TlSbF6 (space group R-3), gap: G0W0
functional: the Bethe-Salpeter equation (on r2SCAN's bands, from G0W0's gap)
computed first bright exciton energy (based on the G0W0 gap): 6.59 eV

behierite (tantalum borate)
functional: HSE06
computed bandgap: 5.25 eV

Nb2Sn5 (space group F222), (001) surface
functional: r2SCAN+rVV10
electron work function: 4.39 eV

B1 cesium hydride
functional: HSE06
computed bandgap: 3.22 eV
lab value: band gap 4.4 eV (at zero pressure)